Simulation summary

## Hg4Zn4S7Se (space group P3m1)
r2SCAN+rVV10 results
calculated band gap Eg: 0.4 eV

## Rb2SeCl4Br2 (space group I4/mmm)
RS-DDH results
calculated band gap Eg: 3.7 eV

## CaC2 (calcium carbide) (space group I4/mmm)
PBE0 results
calculated band gap Eg: 3.1 eV

## Ba2Ni3O8 (space group C2/m)
DFT-HSE06 results
calculated band gap Eg: 2.2 eV

## Bi3S4 (space group R-3m), +1.6% biaxial strain parallel to (0001)
HISS results
calculated band gap Eg: 0.0 eV

## RbAlP (space group C2/m), +1.6% [010] uniaxial strain, lateral dimensions fixed
DFT-r2SCAN results
calculated band gap Eg: 0.8 eV

## Ti6O (space group P-31c)
DFT-HSE06 results
calculated band gap Eg: 0.0 eV

## TlSnBi (space group R3m)
DFT-HSE06 results
calculated band gap Eg: 0.0 eV

## CaBeP2Te3Se3 (space group P1)
HSE06+D3 results
calculated band gap Eg: 1.6 eV

## Cr2W5 (space group C2/m)
DFT-PBEsol results
calculated band gap Eg: 0.0 eV

## TiNb2Pt4Al (space group R-3m)
DFT-HSE06 results
calculated band gap Eg: 0.0 eV

## Pd7AgCuSn3 (space group Imm2), cell parameters taken from Ni7AgCuSn3
HISS results
calculated band gap Eg: 0.0 eV